Crystal, Symmetry, System, Method, Remark, Result
α-Al₂O₃, R3̄c, "Mn-on-Al substitution, charge -1, spin 5/2, about C3 symmetry, nucleus: O with 3 Al at 1.80 to 1.92 Å and 1 Mn at 1.99 Å, 1.99 Å from the atom with the most spin, mean of 3 alike", r²SCAN on HSE06 geometries, -, ¹⁷O NQCC 2.03 MHz; net spin within the atom's Voronoi cell 0.080 electrons
m-HfO₂, -, "Lu-on-Hf substitution complexed with a Lu-on-Hf substitution, charge -1, spin 1/2, about C1 symmetry, nucleus: O with 3 Hf at 2.05 to 2.15 Å, 2.68 Å from the atom with the most spin", r²SCAN on HSE06 geometries, this charge is never the stable one, ¹⁷O NQCC -1.62 MHz; net spin within the atom's Voronoi cell 0.092 electrons
monoclinic ZrO₂, P2₁/c, "Ti-on-Zr substitution complexed with a vacant O site, charge -1, spin 1/2, on the O site with 3 Zr at a mean 2.09 Å, about C1 symmetry, nucleus: O with 3 Zr at 2.12 to 2.26 Å and 1 Ti at 2.18 Å, 2.18 Å from the atom with the most spin", PBEsol on HSE06 geometries, "the sign means little, as η is near 1", ¹⁷O NQCC 0.69 MHz